{"compound": "R3m InGaZnO₄ with Ta substituted for 4% of the In atoms (4.9×10²⁰ cm⁻³)", "system": "Ga and Zn on separate crystal planes, periodically arranged neutral dopants, cell fixed to the undoped r2SCAN one, spin-orbit interaction omitted", "method": "TASK on r2SCAN geometries", "remark": "not checked against measurements", "mean height above the valence-band top of the Ta d level resonant with the conduction band [eV]": 4.04, "onset of the Ta d band within the conduction band, measured from the valence band top [eV]": 3.76, "upper edge of the tantalum d resonance in the conduction band with respect to the valence-band maximum [eV]": 4.21, "electron occupancy of the resonant Ta d level in the CB [%]": 0.0, "proportion of the tantalum d level in the conduction band residing on tantalum [%]": 60}